Relaxed structures from a DFT study of B on C's site next to S on C's site in SiC (P63mc); 4H polytype

They can include metastable forms, forms that only their symmetry keeps from distorting, and reference structures, such as a clean host or a free molecule. Many lattices were held, and may come from another functional. Learned potentials proposed many of the starting structures, and made any amorphous part.

A supercell with the defect (1 B, 46 C, 1 S and 48 Si atoms, net moment 1 μB), relaxed in r2SCAN:
96
Lattice="9.2337 5.3311 0 -9.2337 5.3311 0 0 5.3311 10.0772" pbc="T T T"
Si 1.55 2.667 0.009
Si -6.116 5.324 0.009
Si -0.009 5.346 0.01
Si 3.047 5.321 0.004
Si -3.064 5.35 0.013
Si -4.634 7.977 0.002
Si -1.536 7.989 0.007
Si 1.563 7.973 0.006
Si 4.61 8 0.004
Si -1.538 3.071 0.147
Si 5.928 5.202 0.095
Si 0.228 10.534 0.073
C -1.54 2.663 1.939
C 1.538 2.665 1.89
C -6.149 5.327 1.896
C -3.094 5.343 1.896
C 0.013 5.344 1.894
C 3.079 5.329 1.887
C 6.135 5.319 1.92
C -4.625 7.994 1.891
C -1.545 7.996 1.889
C 1.552 7.994 1.891
C 4.619 7.993 1.89
C 0.017 10.653 1.908
Si 0.009 1.777 2.531
Si -4.615 4.444 2.523
Si 1.545 4.445 2.518
Si 4.591 4.427 2.544
Si -1.542 4.466 2.504
Si -6.156 7.1 2.527
Si -3.087 7.107 2.522
Si 0.011 7.115 2.517
Si 3.079 7.098 2.527
Si 6.15 7.108 2.535
Si -1.536 9.768 2.517
Si 1.563 9.76 2.539
C -1.549 4.443 4.386
C 1.557 4.431 4.389
C -6.154 7.101 4.416
C -3.079 7.111 4.411
C 0.002 7.127 4.388
C 3.079 7.101 4.418
C 6.152 7.107 4.418
C -4.619 9.768 4.425
C -1.538 9.789 4.4
C 1.544 9.771 4.421
C 4.608 9.763 4.409
C 0.004 12.44 4.418
Si -3.089 5.321 5.003
Si 0.009 5.329 4.998
Si 3.074 5.326 5.047
Si -7.69 7.999 5.043
Si -4.62 7.993 5.04
Si -1.535 8.017 5.003
Si 1.539 7.992 5.041
Si 4.613 7.992 5.042
Si 7.695 8.007 5.033
Si -3.08 10.666 5.038
Si 0.004 10.668 5.038
Si 3.078 10.66 5.041
B 0.027 5.319 6.915
C -4.621 7.996 6.928
C -1.558 8.044 6.895
C 1.559 8.02 6.927
C 4.617 7.998 6.928
C -6.124 10.663 6.931
C -3.077 10.665 6.923
C -0.001 10.662 6.923
C 3.076 10.66 6.927
C 6.108 10.659 6.898
C -1.552 13.304 6.925
C 1.553 13.301 6.929
Si -1.56 6.236 7.283
Si -3.094 8.901 7.541
Si 0.01 8.887 7.54
Si 6.157 8.881 7.54
Si -1.543 11.547 7.55
Si 4.596 11.554 7.543
Si 1.571 6.237 7.557
Si -6.161 8.888 7.554
Si 3.082 8.894 7.554
Si 1.541 11.544 7.554
Si -4.607 11.553 7.554
Si 0.001 14.183 7.553
C -3.119 8.913 9.435
C 0.042 8.909 9.433
C 6.144 8.861 9.448
C -1.538 11.565 9.443
C 4.582 11.553 9.449
C 1.594 6.23 9.473
S -1.558 6.271 9.48
C -6.152 8.885 9.454
C 3.077 8.885 9.453
C 1.536 11.55 9.451
C -4.607 11.554 9.451
C 0.017 14.17 9.471

A supercell with the defect (1 B, 46 C, 1 S and 48 Si atoms, net moment 1 μB), relaxed in HSE06:
96
Lattice="9.2337 5.3311 0 -9.2337 5.3311 0 0 5.3311 10.0772" pbc="T T T"
Si -4.624 2.672 0.006
Si 1.55 2.671 0.011
Si -6.122 5.323 0.012
Si 3.054 5.321 0.008
Si -3.08 5.363 0.007
Si 0.007 5.358 0.004
Si -4.636 7.984 0.005
Si -1.537 7.989 0.009
Si 1.566 7.978 0.009
Si -1.536 2.976 0.109
Si 5.892 5.179 0.113
Si 0.249 10.521 0.085
C -1.539 2.68 1.922
C 1.539 2.667 1.891
C -6.148 5.33 1.897
C -3.085 5.34 1.89
C 0.004 5.341 1.889
C 3.076 5.333 1.89
C 6.138 5.325 1.928
C -4.624 7.993 1.893
C -1.545 7.999 1.89
C 1.551 7.994 1.892
C 4.618 7.995 1.891
C 0.015 10.657 1.913
Si 0.009 1.78 2.528
Si -4.614 4.446 2.52
Si 1.545 4.447 2.515
Si 4.591 4.429 2.539
Si -1.542 4.471 2.523
Si -6.154 7.101 2.529
Si -3.086 7.108 2.521
Si 0.01 7.117 2.515
Si 3.077 7.099 2.528
Si 6.151 7.112 2.534
Si -1.535 9.774 2.519
Si 1.563 9.762 2.535
C -1.549 4.441 4.392
C 1.558 4.432 4.387
C -6.154 7.103 4.418
C -3.078 7.11 4.412
C 0.003 7.125 4.387
C 3.08 7.103 4.419
C 6.154 7.109 4.417
C -4.618 9.768 4.424
C -1.537 9.788 4.402
C 1.545 9.771 4.42
C 4.609 9.765 4.406
C 0.003 12.441 4.415
Si -3.091 5.322 5.004
Si 0.013 5.33 4.997
Si 3.075 5.327 5.045
Si -7.691 8.001 5.042
Si -4.619 7.995 5.039
Si -1.534 8.016 5.001
Si 1.539 7.994 5.04
Si 4.614 7.994 5.04
Si 7.696 8.003 5.036
Si -3.08 10.665 5.036
Si 0.004 10.667 5.035
Si 3.078 10.661 5.04
B 0.027 5.319 6.916
C -4.619 7.998 6.93
C -1.558 8.045 6.898
C 1.557 8.022 6.93
C 4.617 8 6.928
C -6.125 10.665 6.931
C -3.077 10.666 6.924
C 0 10.663 6.924
C 3.077 10.661 6.927
C 6.107 10.658 6.898
C -1.551 13.303 6.927
C 1.553 13.302 6.929
Si -1.562 6.237 7.275
Si -3.093 8.904 7.543
Si 0.008 8.89 7.541
Si 6.157 8.88 7.541
Si 4.596 11.557 7.545
Si 1.572 6.24 7.558
Si -6.161 8.891 7.554
Si 3.082 8.895 7.555
Si -1.543 11.546 7.552
Si 1.543 11.545 7.552
Si -4.609 11.555 7.553
Si 0.001 14.181 7.555
C -3.103 8.918 9.446
C 0.028 8.914 9.443
C 6.146 8.854 9.445
C -1.538 11.558 9.45
C 1.541 11.551 9.45
C 4.582 11.561 9.447
S -1.564 6.237 9.477
C 1.594 6.236 9.472
C -6.15 8.887 9.452
C 3.075 8.887 9.451
C -4.614 11.557 9.451
C 0.016 14.166 9.471

A supercell with the defect (1 B, 46 C, 1 S and 48 Si atoms, net moment 1 μB), relaxed in PBEsol:
96
Lattice="9.2337 5.3311 0 -9.2337 5.3311 0 0 5.3311 10.0772" pbc="T T T"
Si -4.624 2.673 0.006
Si 1.55 2.671 0.011
Si -6.123 5.323 0.012
Si 3.054 5.322 0.008
Si -3.081 5.363 0.007
Si 0.007 5.358 0.004
Si -4.636 7.984 0.005
Si -1.538 7.988 0.01
Si 1.567 7.978 0.009
Si -1.536 2.973 0.108
Si 5.893 5.179 0.113
Si 0.251 10.52 0.085
C -1.54 2.679 1.924
C 1.539 2.667 1.891
C -6.148 5.33 1.897
C -3.085 5.34 1.889
C 0.004 5.34 1.888
C 3.076 5.334 1.889
C 6.139 5.325 1.931
C -4.624 7.994 1.893
C -1.546 7.998 1.891
C 1.55 7.994 1.892
C 4.618 7.995 1.891
C 0.013 10.658 1.915
Si 0.009 1.78 2.528
Si -4.614 4.445 2.52
Si 1.545 4.447 2.514
Si 4.59 4.43 2.541
Si -1.542 4.471 2.524
Si -6.155 7.101 2.529
Si -3.086 7.108 2.521
Si 0.009 7.117 2.515
Si 3.078 7.099 2.529
Si 6.15 7.113 2.534
Si -1.535 9.773 2.519
Si 1.562 9.762 2.535
C -1.548 4.442 4.393
C 1.558 4.432 4.387
C -6.154 7.103 4.418
C -3.078 7.11 4.412
C 0.003 7.125 4.388
C 3.08 7.103 4.419
C 6.155 7.109 4.417
C -4.618 9.768 4.425
C -1.537 9.788 4.402
C 1.545 9.771 4.42
C 4.609 9.764 4.406
C 0.003 12.442 4.415
Si -3.091 5.322 5.005
Si 0.013 5.331 4.998
Si 3.075 5.327 5.046
Si -7.69 8.001 5.042
Si -4.619 7.995 5.04
Si -1.534 8.016 5.002
Si 1.54 7.994 5.041
Si 4.614 7.994 5.04
Si 7.696 8.003 5.037
Si -3.08 10.666 5.037
Si 0.005 10.668 5.035
Si 3.078 10.661 5.04
B 0.03 5.317 6.918
C -4.62 7.999 6.93
C -1.558 8.047 6.898
C 1.558 8.023 6.93
C 4.617 8 6.927
C -6.125 10.665 6.93
C -3.078 10.667 6.924
C 0 10.663 6.924
C 3.077 10.661 6.926
C 6.105 10.657 6.898
C -1.552 13.302 6.927
C 1.553 13.302 6.929
Si -1.561 6.236 7.271
Si -3.093 8.905 7.543
Si 0.008 8.89 7.54
Si 6.157 8.88 7.541
Si 4.596 11.557 7.545
Si 1.573 6.242 7.559
Si -6.162 8.891 7.554
Si 3.083 8.896 7.555
Si -1.543 11.545 7.552
Si 1.543 11.545 7.552
Si -4.609 11.555 7.552
Si 0 14.18 7.556
C -3.105 8.918 9.445
C 0.029 8.913 9.442
C 6.147 8.853 9.443
C -4.614 11.557 9.45
C -1.538 11.556 9.449
C 1.541 11.551 9.449
C 4.581 11.562 9.446
S -1.564 6.236 9.475
C 1.595 6.238 9.47
C -6.15 8.887 9.451
C 3.076 8.888 9.451
C 0.014 14.163 9.469

A supercell with the defect (1 B, 46 C, 1 S and 48 Si atoms, net moment 1 μB), relaxed in RPBE:
96
Lattice="9.2337 5.3311 0 -9.2337 5.3311 0 0 5.3311 10.0772" pbc="T T T"
Si -4.625 2.673 0.006
Si 1.551 2.671 0.011
Si -6.123 5.323 0.012
Si 3.055 5.321 0.008
Si -3.08 5.362 0.007
Si 0.006 5.356 0.004
Si -4.635 7.985 0.005
Si -1.538 7.988 0.009
Si 1.566 7.978 0.009
Si -1.537 2.977 0.109
Si 5.89 5.178 0.114
Si 0.252 10.52 0.085
C -1.539 2.678 1.925
C 1.539 2.667 1.891
C -6.148 5.33 1.897
C -3.085 5.34 1.89
C 0.005 5.34 1.889
C 3.076 5.334 1.89
C 6.14 5.326 1.931
C -4.624 7.993 1.894
C -1.546 7.998 1.891
C 1.55 7.994 1.892
C 4.618 7.995 1.891
C 0.013 10.658 1.915
Si 0.009 1.78 2.529
Si -4.614 4.446 2.52
Si 1.545 4.447 2.515
Si 4.591 4.43 2.539
Si -1.542 4.471 2.522
Si -6.154 7.101 2.53
Si -3.086 7.108 2.521
Si 0.009 7.116 2.516
Si 3.077 7.1 2.529
Si 6.15 7.112 2.535
Si -1.535 9.773 2.519
Si 1.562 9.762 2.534
C -1.548 4.442 4.393
C 1.557 4.432 4.387
C -6.155 7.103 4.418
C -3.078 7.11 4.412
C 0.003 7.125 4.388
C 3.08 7.103 4.419
C 6.154 7.109 4.417
C -4.618 9.768 4.424
C -1.537 9.788 4.403
C 1.544 9.771 4.42
C 4.609 9.765 4.406
C 0.003 12.442 4.416
Si -3.09 5.322 5.005
Si 0.013 5.33 5
Si 3.075 5.327 5.045
Si -7.691 8.001 5.042
Si -4.619 7.995 5.039
Si -1.534 8.015 5.003
Si 1.539 7.994 5.04
Si 4.614 7.994 5.041
Si 7.696 8.004 5.036
Si -3.08 10.666 5.037
Si 0.005 10.667 5.035
Si 3.078 10.661 5.04
B 0.03 5.317 6.918
C -4.62 7.999 6.929
C -1.558 8.047 6.899
C 1.557 8.022 6.929
C 4.617 8 6.928
C -6.126 10.665 6.931
C -3.078 10.667 6.924
C 0 10.663 6.924
C 3.077 10.661 6.926
C 6.106 10.657 6.899
C -1.551 13.303 6.926
C 1.553 13.302 6.929
Si -1.56 6.235 7.273
Si -3.093 8.904 7.543
Si 0.008 8.889 7.54
Si 6.158 8.88 7.541
Si 4.596 11.558 7.545
Si 1.572 6.241 7.558
Si -6.161 8.891 7.553
Si 3.083 8.895 7.555
Si -1.543 11.545 7.552
Si 1.543 11.545 7.552
Si -4.609 11.555 7.553
Si 0.001 14.181 7.555
C -3.106 8.917 9.444
C 0.03 8.912 9.441
C 6.148 8.853 9.442
C -1.538 11.557 9.449
C 1.541 11.551 9.449
C 4.581 11.564 9.445
S -1.564 6.236 9.476
C 1.595 6.238 9.469
C -6.15 8.887 9.45
C 3.076 8.887 9.45
C -4.614 11.557 9.45
C 0.014 14.163 9.468
